DFT results

Q: What does r²SCAN give for a neutral vacant palladium site (10-fold site) in Pd₆Sn₂P [P31m, trigonal] (cell size N_atoms = 27)?
A: The mean outward shift of the defect site's first shell of neighbours is -0.002 Å and the largest shift of a host atom is 0.153 Å.

Task: estimate the r²SCAN result for neutral antisite hafnium on the ruthenium sublattice in HfRuFeGa [F4̄3m, cubic] (cell size N_atoms = 32) (remark: doubtful).
Answer: mean outward shift of the defect site's first shell of neighbours 0.136 Å and largest shift of a host atom 0.152 Å

Task: estimate the r²SCAN result for a neutral vacant tungsten site (next to 3 Ta and 5 W) in TaW₄Mo [P3̄m1, trigonal] (cell size N_atoms = 36).
Answer: mean outward shift of the defect site's first shell of neighbours -0.045 Å and largest shift of a host atom 0.106 Å

Task: estimate the r²SCAN result for a neutral I vacancy in K2LaO6I [Fm-3m] (40-atom cell).
Answer: mean outward shift of the defect site's first shell of neighbours 0.438 Å and largest shift of a host atom 0.438 Å

Q: What does r2SCAN+D3(BJ) give for a neutral vacant tin site (site 2 of 2) in ZrSn₄Se₁₀ [P3̄m1, trigonal] (cell size N_atoms = 45) (remark: doubtful: the cell's symmetry or starting geometry may have kept it from a lower structure)?
A: The mean outward shift of the defect site's first shell of neighbours is -0.029 Å and the largest shift of a host atom is 0.846 Å.

Q: What does r2SCAN+D3(BJ) give for a neutral vacant selenium site (site 7 of 7) in In₄Ga₄Se₇Te [P1, triclinic] (cell size N_atoms = 32)?
A: The mean outward shift of the defect site's first shell of neighbours is -0.122 Å and the largest shift of a host atom is 0.511 Å.

Q: What does r²SCAN give for a neutral vacant gold site (next to 6 Bi and 2 Rh) in RhAu₂Bi₄ [C2/m, monoclinic] (cell size N_atoms = 28)?
A: The mean outward shift of the defect site's first shell of neighbours is -0.196 Å and the largest shift of a host atom is 0.766 Å.

Task: estimate the r²SCAN result for a neutral vacant sulfur site in BeZn₃S₂Se₂ [Cmm2, orthorhombic] (cell size N_atoms = 32).
Answer: mean outward shift of the defect site's first shell of neighbours -0.197 Å and largest shift of a host atom 0.614 Å

Task: estimate the r²SCAN result for a neutral vacant rhodium site in BaRhPt₂Ga₄ [R3̄m, rhombohedral] (cell size N_atoms = 32).
Answer: mean outward shift of the defect site's first shell of neighbours -0.060 Å and largest shift of a host atom 0.134 Å

Q: What does r²SCAN give for a neutral vacant bromine site in cesium nickel bromide [P6₃/mmc, hexagonal] (cell size N_atoms = 30)?
A: The mean outward shift of the defect site's first shell of neighbours is 0.156 Å and the largest shift of a host atom is 0.182 Å.

Q: What does r²SCAN give for a neutral vacant zinc site (next to 3 S and 1 Te) in Zn₅S₄Te [I4̄, tetragonal] (cell size N_atoms = 30)?
A: The mean outward shift of the defect site's first shell of neighbours is -0.092 Å and the largest shift of a host atom is 0.297 Å.

Task: estimate the r²SCAN result for a neutral vacant silicon site (site 2 of 4) in W₃Ti₅Si₈ [Pmm2, orthorhombic] (cell size N_atoms = 32).
Answer: mean outward shift of the defect site's first shell of neighbours 0.006 Å and largest shift of a host atom 0.276 Å

Task: estimate the r²SCAN result for neutral antisite lithium on the indium sublattice in lithium thioindate [Pna2₁, orthorhombic] (cell size N_atoms = 32).
Answer: mean outward shift of the defect site's first shell of neighbours -0.069 Å and largest shift of a host atom 0.299 Å

Q: What does r²SCAN give for a neutral vacant zinc site in Mg₂Cd₂ZnTe₅ [I4̄m2, tetragonal] (cell size N_atoms = 50)?
A: The mean outward shift of the defect site's first shell of neighbours is -0.008 Å and the largest shift of a host atom is 0.089 Å.

Task: estimate the r2SCAN+rVV10 result for a neutral S-on-Se antisite (site 5 of 5) in Sn4Ge4SSe7 [Pm] (32-atom cell).
Answer: mean outward shift of the defect site's first shell of neighbours -0.089 Å and largest shift of a host atom 0.098 Å

Q: What does r²SCAN give for a neutral vacant gold site (site 1 of 2) in Ba₂Au₃Cu [Fmmm, orthorhombic] (cell size N_atoms = 36)?
A: The mean outward shift of the defect site's first shell of neighbours is 0.029 Å and the largest shift of a host atom is 0.119 Å.